First-principles data

Ge1 Ni3 Pd3 Si5 in P4mm, platinum at the nickel position (site 2 of 3), 1 in 12 by rev-vdW-DF2 (remark: doubtful: it includes the strain energy of another functional's geometry) → substitutional energy -0.4 eV
SrWO4 in C2/c, Pt substituting for W, 1 in 4 by r²SCAN → substitutional energy 11.1 eV
Co2 Fe1 Ga1 in Fm-3m, scandium at the iron position, 1 in 8 by optPBE-vdW (remark: doubtful: it includes the strain energy of another functional's geometry) → substitutional energy -0.7 eV
Au1 Hf1 In1 in F-43m, silver at the gold position, 1 in 16 by MS0 (remark: doubtful: it includes the strain energy of another functional's geometry) → substitutional energy 1.5 eV
TaNb2AlB8 in P6/mmm, V substituting for Ta, 1 in 4 by MACE-MPA-0 (machine-learned potential) → substitutional energy -0.3 eV
WC-type zirconium monotelluride, sodium at the zirconium position, 1 in 18 by GGA-PBEsol → substitutional energy 1.6 eV
In2AlN3 in P63mc, Ge substituting for Al, 1 in 8 by GGA-PBEsol (remark: doubtful) → substitutional energy 2.6 eV
chalcopyrite zinc germanium arsenide, bromine at the arsenic position, 1 in 16 by r2SCAN+rVV10 (remark: doubtful: it includes the strain energy of another functional's geometry) → substitutional energy 0.8 eV
ZnSiO3 in Ibam, Ga substituting for Si, 1 in 8 by HSE → substitutional energy 6.0 eV
Au1 Ge1 La2 in P4/mmm, copper at the gold position, 1 in 8 by GGA-PBEsol → substitutional energy 1.4 eV
Ag1 Cu1 Sb1 in P4/nmm, arsenic at the antimony position, 1 in 8 by GGA-PBEsol → substitutional energy 0.2 eV
Ag5 Al4 Cu1 in Pm, gold at the silver position (site 4 of 5), 1 in 20 by r²SCAN → substitutional energy -0.5 eV
cubic titanium carbide, silicon at the carbon position, 1 in 27 by SevenNet-l3i5 (machine-learned potential) → substitutional energy 2.6 eV
Al2 Fe1 in Fddd, manganese at the iron position, 1 in 16 by r2SCAN+rVV10 (remark: doubtful) → substitutional energy -1.8 eV
Bi4 Ge1 Sn1 Te8, lead at the bismuth position (site 2 of 2) in a sheet, 1 in 8 by r²SCAN (remark: doubtful) → substitutional energy 0.0 eV
Cd3 Se4 Zn1 in P-43m, indium at the zinc position, 1 in 4 by LDA (remark: doubtful: it includes the strain energy of another functional's geometry) → substitutional energy 0.9 eV
HfTiInN in P-3m1, Fe substituting for Ti, 1 in 8 by GGA-PBEsol → substitutional energy 2.6 eV
Cu3 Nb2 O8 in P-1, cerium at the niobium position, 1 in 4 by optPBE-vdW (remark: not the ground state; doubtful: it includes the strain energy of another functional's geometry) → substitutional energy -0.2 eV
Pb$_{3}$O$_{4}$ (red lead) in Pbam, bismuth at the lead position (site 1 of 2), 1 in 12 by TPSS (remark: doubtful: it includes the strain energy of another functional's geometry) → substitutional energy 0.0 eV
geikielite (magnesium titanate), rhodium at the titanium position, 1 in 8 by r2SCAN+rVV10 (remark: doubtful: it includes the strain energy of another functional's geometry) → substitutional energy 8.3 eV
CsCdInP2 in C2/m, Se substituting for P (3-fold site), 1 in 12 by r2SCAN+D4+SOC (remark: doubtful) → substitutional energy -0.7 eV
LaF$_{3}$ (lanthanum fluoride) in P-3c1, chlorine at the fluorine position (next to 6 F and 3 La), 1 in 54 by BEEF-vdW (remark: doubtful: it includes the strain energy of another functional's geometry) → substitutional energy 3.0 eV
C1 Si1 V3 in Cmcm, phosphorus at the carbon position, 1 in 6 by MS-B86bl (remark: doubtful: it includes the strain energy of another functional's geometry) → substitutional energy 1.7 eV
C15 PuAl$_{2}$, hafnium at the plutonium position, 1 in 16 by GGA-PBEsol → substitutional energy 0.4 eV